Calculated properties

* [Ge(HO2)(OH)3(H2O)]⁰(aq), trigonal bipyramidal, singlet, ligand bound by 1 O, protonated at O; ligand, in any protonation state: peroxide: B3LYP-D4/C-PCM with no outer waters Ge-O(ligand) coordination bond length 1.856 angstrom, shortest Ge–OH bond length 1.781 angstrom, greatest germanium–oxygen distance to coordinated OH⁻ 1.787 angstrom, Ge–OH2 bond length 2.264 angstrom